DFT results

We ran DD-r2SCANH on ordered Cs0.75K0.25H (Pm-3m) and found that its theoretical Eg is 4.0 eV.
When Al5ScN6 (P-4m2) (+1.6% biaxial strain in the (110) plane, other dimensions held) is calculated with r2SCAN, the ⟨dNN⟩ is 1.937 angstrom, the min. Al–1NN distance is 1.921 angstrom and the longest center-to-vertex distance in the Al coordination polyhedron is 1.926 angstrom.
We ran r2SCAN on CdPd3 (R-3m) and found that its near-Fermi-level density of states (DOS, window half-width ≈ 0.4 eV) is 0.801 states/eV per atom and its highest Gamma-point phonon wavenumber of the calculated cell is 199.0 cm^-1.
When Pt4Ti2HfAs4 (I-42m) is calculated with PBEsol (remark: doubtful), the static dielectric constant κ is 24.
We ran r2SCAN+D3(BJ) on InAl3Ga2N6 (Cm) and found that its theoretical Eg is 3.0 eV.
When ordered InP0.5As0.5 (R3m) (+3% biaxial strain in the (0001) plane) is calculated with GFN1-xTB (tight binding), the strain energy is 14.75 meV per atom and the average in-plane stress (tensile positive) is 2.843 GPa.
When Ti4Ta4SiGe3 (Amm2) is calculated with HSE06, the mean atomic volume is 17 Å^3/atom.
When Cd2Cs2SSe2 (C2/m) (+2% biaxial strain in the (100) plane) is calculated with r2SCAN, the mean atomic volume is 35 Å^3/atom.
We ran HSE12s on MoNbSi2 (P3m1) (on the lattice of NbMoAs2) and found that its near-Fermi-level density of states (DOS, window half-width ≈ 0.2 eV) is 0.385 states/eV per atom.
We ran r2SCAN+D3(BJ)-ATM on Au4Ti (I4/m) (+1.6% biaxial strain in the (110) plane) (remark: doubtful: the average over energy may be far from the value at the Fermi level itself, and can even change the other way) and found that its near-Fermi-level density of states (DOS, window half-width ≈ 0.2 eV) is 0.645 states/eV per atom.
When NiCuSb (F-43m) is calculated with PBEsol, the near-Fermi-level density of states (DOS, window half-width ≈ 0.2 eV) is 0.484 states/eV per atom, the mean Fermi velocity ⟨vF⟩ is 8.224 10⁵ m/s, the Drude ħω_p (rms average over x, y and z) is 7.358 eV and the ⟨ρλ⟩ (orientational average) is 7.459 10⁻¹⁶ Ω m².
When CaLiAs (P-6m2) is calculated with PET-OMat-S (machine-learned potential), the lowest q = 0 optical phonon frequency ν_opt (minus sign if imaginary) is 93.72 cm^-1.
We ran r2SCAN+rVV10 on ZnAgLi2 (P4/mmm) (at 6 GPa) and found that its near-Fermi-level density of states (DOS, window half-width ≈ 0.2 eV) is 0.278 states/eV per atom.
When BiGaBa2O6 (Fm-3m) is calculated with B1WC, the theoretical smallest valence-to-conduction band gap at the same k-point is 0.546 eV.
When Al2MgSe4 (Cccm) is calculated with HSE06, the lowest q = 0 optical phonon frequency ν_opt (minus sign if imaginary) is -96.46 cm^-1.
When SnPb2CaTe4 (P4/mmm) (+2.4% biaxial strain in the (001) plane) is calculated with PBEsol (remark: doubtful), the average electronic part of the relative permittivity is 23.21 and the directionally averaged long-wavelength refractive index is 4.818.
When Al2GaPAs2 (P3m1) (+2.4% biaxial strain in the (0001) plane, other dimensions held) is calculated with r2SCAN, the ⟨dNN⟩ is 2.443 angstrom, the min. P–1NN distance is 2.391 angstrom and the longest center-to-vertex distance in the P coordination polyhedron is 2.453 angstrom.
When VTi2Si3 (Amm2) is calculated with r2SCAN+D3(BJ)-ATM, the mean atomic volume is 14 Å^3/atom.
We ran r2SCAN on Ga2HgSc3 (P4/mmm) and found that its near-Fermi-level density of states (DOS, window half-width ≈ 0.2 eV) is 0.556 states/eV per atom.
We ran r2SCAN on ScY2Mg (P4/mmm) and found that its mean atomic volume is 29 Å^3/atom.
When PtHf2Se6 (R-3) is calculated with r2SCAN+D3(BJ), the lowest q = 0 optical phonon frequency ν_opt (minus sign if imaginary) is 37.19 cm^-1.
We ran PET-OMat-S (machine-learned potential) on BiInK2I6 (R3) and found that its bulk modulus B0 is 11 GPa.
We ran optB88-vdW on Sn2Au (R-3m) (+2.25% shear strain between [11-20] and [0001]) and found that its near-Fermi-level density of states (DOS, window half-width ≈ 0.2 eV) is 0.533 states/eV per atom, its mean Fermi velocity ⟨vF⟩ is 9.018 10⁵ m/s, its strain energy is -0.006 meV per atom and its tangential stress is 0.120 GPa.
We ran PBEsol on ordered Mg0.25Hg0.25Zn0.5Te (I-42m) and found that its hole conductivity effective mass (directional harmonic mean) is 0.190 m₀, its VRH shear modulus G is 17.10 GPa, its isotropic Young's modulus in the Voigt–Reuss–Hill (VRH) scheme is 45.42 GPa, its elastic modulus C11 is 56.99 GPa, its elastic modulus C12 is 36.25 GPa and its elastic modulus C13 is 37.01 GPa.